DFT results

Calculations on Fe10O11 in P-1, No. 2 with r2SCAN+U yield a theoretical band gap of 1.2 eV.